| Formula | Symmetry | Functional | Result |
|---|---|---|---|
| Al3BC | P3m1 | r2SCAN meta-GGA | shear modulus 41 GPa; Young's modulus 108 GPa |
| Al₆Ni₃Ru₂ | P3̄m1 | r2SCAN meta-GGA | net magnetic moment 0.00 μB/atom |